First-principles data

## (101)-oriented α-cristobalite SiO$_{2}$ with 2.4 O–TMS and 2.4 OH surface groups per 100 Å², band of the rock of CH3 bonded to Si (mixed with the antisymmetric Si-C stretch of CH3 bonded to Si; motion of the slab's own bonds; the 3rd highest in wavenumber of 3 such; 9 modes per cell), 1.6 nm² per periodic cell
PBEsol results
remark: such values missed their lab check in r2SCAN+rVV10; one of several forms of this termination; less sure, as it couples to atoms that were held
mean harmonic wavenumber weighted by IR intensity: 659 cm⁻¹